* trigonal MgGeTeO6 (space group P-31c): Boltzmann equation in r²SCAN share of the lattice thermal conductivity that is tunnelling between modes at 300 K by the Boltzmann equation in r2SCAN 3.22 %, ratio of the best direction's lattice thermal conductivity to the worst's at 300 K by the Boltzmann equation in r2SCAN 2.31, lattice thermal conductivity in its worst direction at 300 K by the Boltzmann equation in r2SCAN 6.33 W/(m K), mean width of the phonons, as a share of their frequency, at 300 K by the Boltzmann equation in r2SCAN 1.17 %, mean lattice thermal conductivity in r2SCAN at 300 K 11.88 W/(m K)
* orthorhombic CdBeSe2 (space group Pna2_1): DFT-r2SCAN lattice thermal conductivity in its best direction at 300 K by the Boltzmann equation in r2SCAN 7.13 W/(m K)
* orthorhombic CaFe3O5 (space group Cmcm): r²SCAN+U formation energy -2.03 eV per atom
* double perovskite Sr2AlTaO6: DFT-r2SCAN density 6.74 g/cm³, energy above competing phases -55 meV/atom, cohesive energy 6.57 eV/atom